Calculated properties

Within HSE03, MgHfAg4 (Cmmm, No. 65) is found to have a volume per atom of 18.3 Å3/atom.

ZrTaFe2 (P4/mmm, No. 123) was studied in DFT-r2SCAN, where its volume per atom equals 15.3 Å3/atom.